- amorphous InGaZnO$_{4}$ quenched at 270 K/ps, Ga atom (bonded to 5 O; to 6 O without the defect; 2.25 Å from the defect) at interstitial H (charge -1; as a hydroxyl; nearest metals Ga at 2.2 Å, Ga at 2.3 Å, Ga at 2.6 Å, Zn at 2.7 Å and Ga at 2.8 Å): r2SCAN meta-GGA (remark: such values missed their lab check; a learned potential made the glass; metals trap two of the electrons, and in HSE06 such forms are almost never as stable as charge +1; includes a lasting rearrangement of the glass) quadrupole coupling C_Q of ⁷¹Ga 17.2 MHz, field-gradient asymmetry η 0.65